Crystal, Symmetry, Case, Theory, Remark, Result
(100)-oriented In2Ga2AlAs5 surface, I-4m2, d_slab = 4.1 Å, HSE06, -, mean distance to the nearest neighbour 2.446 Å; distance between the film's outermost nuclei 3.004 Å; shortest distance between two atoms 2.394 Å
MnFePdNi, P3m1, "(11-20) surface, 6.4 Å film", PBEsol, doubtful, mean distance to the nearest neighbour 2.410 Å; distance between the film's outermost nuclei 5.570 Å; shortest distance between two atoms 2.337 Å
(100)-oriented Zr2Si surface, I4/mmm, d_slab = 3.9 Å, r2SCAN, -, mean distance to the nearest neighbour 2.669 Å; distance between the film's outermost nuclei 2.297 Å; shortest distance between two atoms 2.622 Å
Hf2Mn3Fe, -, "(10-10) film, about 12 Å thick (on the ordered crystal's own axes), with Co for the outermost Mn", PBEsol, -, mean distance to the nearest neighbour 2.497 Å; height between the outermost atoms 11.06 Å; distance from a replaced site to the nearest atom of the rest of the film 2.330 Å
SnGe4S2Se3, R3m, "(11-20) surface, 5.9 Å film", PBEsol, -, mean distance to the nearest neighbour 2.446 Å; distance between the film's outermost nuclei 3.977 Å; shortest distance between two atoms 2.213 Å
(010)-oriented V5Ru6Si surface, Cmmm, d_slab = 12.7 Å, r2SCAN, -, mean distance to the nearest neighbour 2.510 Å; distance between the film's outermost nuclei 10.82 Å; shortest distance between two atoms 2.406 Å
Ni7As2Te, I4/mmm, "(100) surface, 5.7 Å film", r2SCAN, -, mean distance to the nearest neighbour 2.340 Å; distance between the film's outermost nuclei 5.343 Å; shortest distance between two atoms 2.251 Å
BaAuSn, -, "(100) film, about 10 Å thick (on the ordered crystal's own axes), with Sb for the outermost Sn", PBEsol, -, mean distance to the nearest neighbour 3.010 Å; height between the outermost atoms 7.627 Å; distance from a replaced site to the nearest atom of the rest of the film 2.834 Å
(110)-oriented Y4AuAl3 surface, P4/mmm, d_slab = 5.0 Å, r2SCAN, -, mean distance to the nearest neighbour 3.008 Å; distance between the film's outermost nuclei 3.330 Å; shortest distance between two atoms 2.882 Å
(11-20)-oriented Ti2NbMoC4 surface, R-3m, d_slab = 7.7 Å, r2SCAN, -, mean distance to the nearest neighbour 2.091 Å; distance between the film's outermost nuclei 6.173 Å; shortest distance between two atoms 1.998 Å
Fe2Ir, C2/m, "(100) surface, 4.2 Å film", r2SCAN, -, mean distance to the nearest neighbour 2.492 Å; distance between the film's outermost nuclei 2.843 Å; shortest distance between two atoms 2.467 Å
(001)-oriented BaTeS3 surface, Pnma, d_slab = 5.5 Å, HSE06, -, mean distance to the nearest neighbour 2.514 Å; distance between the film's outermost nuclei 4.164 Å; shortest distance between two atoms 2.357 Å
(110)-oriented Mo4Rh5Zn surface, P4/mmm, d_slab = 5.8 Å, r2SCAN, -, mean distance to the nearest neighbour 2.632 Å; distance between the film's outermost nuclei 4.298 Å; shortest distance between two atoms 2.570 Å
(100)-oriented MgYSn2 surface, I4/mmm, d_slab = 6.8 Å, r2SCAN, -, mean distance to the nearest neighbour 3.266 Å; distance between the film's outermost nuclei 4.785 Å; shortest distance between two atoms 3.251 Å
Rh6CoPt2, C2/m, "(100) surface, 5.4 Å film", r2SCAN, -, mean distance to the nearest neighbour 2.595 Å; distance between the film's outermost nuclei 4.559 Å; shortest distance between two atoms 2.530 Å
(111)-oriented UGe3 surface, Pm-3m, d_slab = 7.2 Å, r2SCAN, -, mean distance to the nearest neighbour 2.848 Å; distance between the film's outermost nuclei 4.994 Å; shortest distance between two atoms 2.828 Å
(10-10)-oriented MgLaPd2Ge2 surface, P-3m1, d_slab = 11.2 Å, r2SCAN, -, mean distance to the nearest neighbour 2.624 Å; distance between the film's outermost nuclei 9.835 Å; shortest distance between two atoms 2.398 Å
(110)-oriented MgRuCoGe surface, F-43m, d_slab = 6.3 Å, r2SCAN, "doubtful: the cells may be in different spin or electronic states, so their differences needn't come from the stated change", mean distance to the nearest neighbour 2.507 Å; distance between the film's outermost nuclei 5.194 Å; shortest distance between two atoms 2.449 Å
Pb2OF2, P42/nmc, "(100) surface, 8.2 Å film", HSE06, -, mean distance to the nearest neighbour 2.294 Å; distance between the film's outermost nuclei 8.241 Å; shortest distance between two atoms 2.228 Å
(010)-oriented V4NiGa surface, Cmmm, d_slab = 6.2 Å, r2SCAN, -, mean distance to the nearest neighbour 2.512 Å; distance between the film's outermost nuclei 4.222 Å; shortest distance between two atoms 2.510 Å
(001)-oriented Pd2NiTe4 surface, C2/m, d_slab = 11.6 Å, r2SCAN, -, mean distance to the nearest neighbour 2.609 Å; distance between the film's outermost nuclei 10.77 Å; shortest distance between two atoms 2.538 Å
(100)-oriented ScTiTaO6 surface, P42nm, d_slab = 4.7 Å, r2SCAN, -, mean distance to the nearest neighbour 1.866 Å; distance between the film's outermost nuclei 4.329 Å; shortest distance between two atoms 1.767 Å
(010)-oriented YScInN3 surface, Pmmn, d_slab = 4.7 Å, HSE06, -, mean distance to the nearest neighbour 2.242 Å; distance between the film's outermost nuclei 2.581 Å; shortest distance between two atoms 2.119 Å
LaSeO3F, P21/m, "(010) surface, 14.7 Å film", HSE06, -, mean distance to the nearest neighbour 1.910 Å; distance between the film's outermost nuclei 13.37 Å; shortest distance between two atoms 1.663 Å
(001)-oriented TaNb4Se2S2 surface, C2/m, d_slab = 20.8 Å, r2SCAN, -, mean distance to the nearest neighbour 2.580 Å; distance between the film's outermost nuclei 19.62 Å; shortest distance between two atoms 2.489 Å
Au3SnSb2, I4/mmm, "(100) surface, 8.0 Å film", r2SCAN, -, mean distance to the nearest neighbour 2.755 Å; distance between the film's outermost nuclei 6.078 Å; shortest distance between two atoms 2.726 Å
SnSe5, C2/m, "ultrathin sheet, 2 layers thick", HSE06+D3, -, mean distance to the nearest neighbour 2.646 Å; height between the outermost atoms 9.429 Å; mean spacing of the layers 6.297 Å
Zr6PdTe2, P-62m, "(10-10) surface, 6.7 Å film", r2SCAN, -, mean distance to the nearest neighbour 2.858 Å; distance between the film's outermost nuclei 4.722 Å; shortest distance between two atoms 2.660 Å
(010)-oriented CsBeBr3 surface, Cmc21, d_slab = 7.1 Å, r2SCAN, -, mean distance to the nearest neighbour 2.473 Å; distance between the film's outermost nuclei 3.971 Å; shortest distance between two atoms 2.145 Å
(110)-oriented TaWMoSi6 surface, I4mm, d_slab = 6.8 Å, r2SCAN, -, mean distance to the nearest neighbour 2.559 Å; distance between the film's outermost nuclei 4.637 Å; shortest distance between two atoms 2.490 Å
(001)-oriented PdSbF6 surface, Fm-3m, d_slab = 12.5 Å, r2SCAN, -, mean distance to the nearest neighbour 1.960 Å; distance between the film's outermost nuclei 12.35 Å; shortest distance between two atoms 1.870 Å
(110)-oriented HfZrAg surface, P4/mmm, d_slab = 4.5 Å, r2SCAN, -, mean distance to the nearest neighbour 2.874 Å; distance between the film's outermost nuclei 2.954 Å; shortest distance between two atoms 2.857 Å